First-principles data

Nb1 V5 in Cmmm, orthorhombic by DFT-PBEsol => lowest optical-branch frequency at the BZ center (negative for an imaginary mode) 138.0 1/cm
ordered Ge0.6Si0.4 in Imma, orthorhombic by SCAN+rVV10 => ΔE_f 0.02 eV atom⁻¹
Rh1 Sn1 Te1 in P21/c, monoclinic by DFT (r2SCAN) (remark: doubtful: the gap is so narrow that the bands may be inverted) => hole effective mass (harmonic mean over directions) 0.251 m_e
Cd1 Cs2 O4 Pb1 in P1, triclinic by DFT (r2SCAN) => ΔE vs. P2/m order 8.283 meV/atom
YLuCr2O8 in I-4m2, spins ferromagnetic by OFR2 (remark: doubtful: it includes the strain energy of another functional's geometry) => ΔE_f -2.66 eV atom⁻¹
ordered Hf0.75Ti0.25O2 in I-42m, tetragonal by DFT-PBEsol => ΔE_f -3.42 eV atom⁻¹
B4 Nb3 in Immm, orthorhombic, +2.4% equibiaxial strain in (010) by DFT-PBEsol => calculated band gap E_g 0.00 eV; vs measured: unstrained B4 Nb3 (Immm): band gap = 0 eV (metallic, no gap)
Cu1 N1 V3 in Pm-3m, cubic, at the lattice parameters of Co3CuN by DFT (r2SCAN) => N(E) within ~0.2 eV of E_F 0.813 states/eV per atom, Voigt–Reuss–Hill shear modulus 123.7 GPa, isotropic Young's modulus in the Voigt–Reuss–Hill (VRH) scheme 334.3 GPa, c11 603.4 GPa, c12 259.9 GPa, c44 99.06 GPa